DFT-r2SCAN run on amorphous Ga-Zn-O with Ga:Zn = 1:2, interstitial H (charge +1) (remark: not checked against measurements; a learned potential made the glass; with the core hole its sign may differ; most sites include a lasting rearrangement of the glass) finished: site-to-site 1σ variation in the initial-state O 1s CLS for 27 sites, each an average over O within 4 Å of the defect other than hydroxyl O, relative to the same atoms without the defect = 0.08 eV